Compound & Symmetry & Case & Functional & Remark & Result \\
\hline
(0001) CsMo₃S₃ surface & P6₃/m & thickness t = 8.8 Å & DFT-PBEsol & - & ionization energy 4.19 eV \\
Mg14CuAl & P-6m2 & neutral Al-on-Mg antisite (next to 2 Cu and 10 Mg), 48-atom cell & DFT (LDA) & doubtful & density of states within about 0.4 eV of the Fermi level 0.316 states/eV per atom \\
F₅InTi & Imm2 & - & DFT-PBEsol & without LO-TO splitting & highest zone-center phonon frequency 588 cm-1 \\
Ba₂GaMg₄Sn₃ & P4̄m2 & Baᵢ[0], 30-atom supercell, elemental reference states & DFT (LDA) & doubtful: it includes the strain energy of another functional's geometry & formation energy 0.79 eV \\